Computed values

Task: estimate the hybrid DFT (HSE06) result for Ni substituting for Zr (Ni_Zr) in monoclinic zirconia (net spin 2 μB at charge 0 and 1 μB at charge -1) (remark: the same atoms are lower as another defect; the host also self-traps holes; such energies were too low in their lab check).
Answer: vertical photoionization energy for hole emission from charge state 0 2.39 eV

Task: estimate the hybrid DFT (HSE06) result for W on Hf's site next to interstitial H in HfZrO4 (Pc) (net spin 2 μB at charge -1 and 1 μB at charge -2, in a metastable form at charge -1) (remark: such energies were too low in their lab check).
Answer: vertical absorption energy for exciting an electron from the defect at charge -2 to the conduction band 2.29 eV

Task: estimate the hybrid DFT (HSE06) result for F on O's site next to Lu on Hf's site in monoclinic HfO2 (P21/c) (on the O site with 3 Hf neighbours at a mean 2.08 Å, net spin 0 μB at charge 0 and 1 μB at charge -1) (remark: depends on the cell's size; such energies were too low in their lab check).
Answer: vertical absorption energy for exciting an electron from the defect at charge -1 to the conduction band 1.09 eV

Task: estimate the DFT (r2SCAN) result for Ti substituting for Ga (Ti_Ga) in cubic gallium antimonide (net spin 1 μB at charge 0 and 2 μB at charge -1) (remark: such energies were too low in their lab check).
Answer: vertical absorption energy for exciting an electron from the defect at charge -1 to the conduction band 0.07 eV and vertical luminescence energy for valence-band hole capture, initial defect charge -1 0.35 eV

Task: estimate the DD-r2SCAN result for an O-on-N antisite defect (O_N) in sinoite (disilicon dinitride oxide) (net spin 1 μB at charge -2 and 0 μB at charge -3) (remark: one charge is never the lowest (negative U); such values missed their lab check).
Answer: vertical absorption energy for exciting an electron from the defect at charge -3 to the conduction band 2.92 eV and vertical luminescence energy for valence-band hole capture, initial defect charge -3 5.13 eV

Task: estimate the DD-r2SCAN result for a Ga–vacancy defect pair (Ga_Zn–V_O) in B4 zinc oxide (net spin 0 μB at charge +3 and 1 μB at charge +2, in a metastable form at charge +2) (remark: one charge is never the lowest (negative U); the pair isn't bound at some charges; such values missed their lab check).
Answer: vertical absorption energy for exciting an electron from the defect at charge +2 to the conduction band 2.34 eV and vertical luminescence energy for valence-band hole capture, initial defect charge +2 1.01 eV

Task: estimate the hybrid DFT (HSE06) result for a Si–H defect pair (Si_Al–Hᵢ) in α-alumina (R-3c, #167) (net spin 1 μB at charge -1 and 0 μB at charge -2, in a metastable form at charge -2) (remark: such energies were too low in their lab check).
Answer: vertical absorption energy for exciting an electron from the defect at charge -2 to the conduction band 2.71 eV and vertical luminescence energy for valence-band hole capture, initial defect charge -2 5.41 eV

Q: What does hybrid DFT (HSE06) give for Cl substituting for Se (Cl_Se) in 2H-tungsten diselenide (P6₃/mmc, #194) (net spin 0 μB at charge +1 and 1 μB at charge 0) (remark: such energies were too low in their lab check)?
A: The vertical absorption energy for exciting an electron from the defect at charge 0 to the conduction band is 0.63 eV and the vertical luminescence energy for valence-band hole capture, initial defect charge 0 is 0.81 eV.

Task: estimate the hybrid DFT (HSE06) result for a Se–vacancy defect pair (Se_As–V_As) in zinc-blende gallium arsenide (F-43m, #216) (net spin 0 μB at charge 0 and 1 μB at charge -1) (remark: one charge is never the lowest (negative U); the same atoms are lower as another defect; it has rearranged away from the named sites; such energies were too low in their lab check).
Answer: vertical absorption energy for exciting an electron from the defect at charge -1 to the conduction band 1.05 eV and vertical luminescence energy for valence-band hole capture, initial defect charge -1 0.30 eV

Task: estimate the DD-r2SCAN result for O at a substitutional site (O_C) in carbon (Fd-3m, #227) (net spin 1 μB at charge -1 and 0 μB at charge -2) (remark: such values missed their lab check).
Answer: vertical absorption energy for exciting an electron from the defect at charge -2 to the conduction band 0.37 eV, vertical luminescence energy for valence-band hole capture, initial defect charge -2 5.22 eV and vertical photoionization energy for hole emission from charge state -1 5.55 eV

Task: estimate the DD-r2SCAN result for Mg substituting for In (Mg_In) in bixbyite indium oxide (on the In site with 6 O neighbours at a mean 2.19 Å, net spin 1 μB at charge 0 and 0 μB at charge -1, in a metastable form at charge -1) (remark: the same atoms are lower as another defect; the host also self-traps holes; such values missed their lab check).
Answer: vertical photoionization energy for hole emission from charge state 0 2.77 eV

Task: estimate the DD-r2SCAN result for Pt on Mg's site in MgO (Fm-3m) (net spin 1 μB at charge -1 and 0 μB at charge -2) (remark: such values missed their lab check).
Answer: vertical absorption energy for exciting an electron from the defect at charge -2 to the conduction band 4.45 eV and vertical luminescence energy for valence-band hole capture, initial defect charge -2 4.17 eV

Q: What does DD-r2SCAN give for Os on Ti's site in tetragonal SrTiO3 (I4/mcm) (net spin 1 μB at charge -1 and 0 μB at charge -2) (remark: depends on the cell's size; may include a distortion of the host itself; such values missed their lab check)?
A: The vertical absorption energy for exciting an electron from the defect at charge -2 to the conduction band is 1.01 eV and the vertical luminescence energy for valence-band hole capture, initial defect charge -2 is 2.74 eV.